the dissociation of adsorbed RhCl3 into adsorbed RhCl2 and Cl on CO-precovered Rh(111) (9.9 CO per nm²) (1.01 nm² cell) was studied in r2SCAN+rVV10//rev-vdW-DF2 (remark: the same calculation in rev-vdW-DF2 missed its lab check on clean surfaces' barriers; the slab's lower magnetic state isn't used), where its activation barrier from the adsorbed reactant equals 0.68 eV and its energy of the transition state relative to the gas-phase reactant equals -1.78 eV.
Within rev-vdW-DF2, the dissociation of adsorbed CH$_{3}$CH(CH$_{3}$)OH into adsorbed CH$_{3}$CH(CH$_{3}$)O and H on F-precovered Ru(0001) (11.8 F atoms per nm²) (surface cell area 1.02 nm²) (remark: this method missed its lab check on clean surfaces' barriers) is found to have an activation barrier from the adsorbed reactant of 2.11 eV, an energy of the transition state relative to the gas-phase reactant of 0.55 eV and an energy of the transition state less that on the clean surface, both relative to the gas of 0.77 eV.
Within r2SCAN+rVV10//rev-vdW-DF2, N$_{2}$H$_{4}$* → NH$_{2}$NH* + H* on Ir(111) with 2.5 Me-amd per nm² (1.61 nm² cell, Me-amd: N,N'-dimethylacetamidinate) (remark: the same calculation in rev-vdW-DF2 missed its lab check on clean surfaces' barriers) is found to have an activation barrier from the adsorbed reactant of 0.71 eV and a reverse activation barrier from the separately adsorbed products of 1.04 eV.
dissociation of one N(CH$_{3}$)$_{2}$ ligand from adsorbed Mo((CH$_{3}$)$_{3}$CN)2(N(CH$_{3}$)$_{2}$)2, giving Mo((CH$_{3}$)$_{3}$CN)2(N(CH$_{3}$)$_{2}$)* and N(CH$_{3}$)$_{2}$*, on Mo(110) at a CO precoverage of 4.6 nm⁻² (surface cell area 1.75 nm²) was studied in RPBE//rev-vdW-DF2, where its activation barrier from the adsorbed reactant equals 0.58 eV and its energy of the transition state less that on the clean surface, both relative to the gas equals 0.23 eV.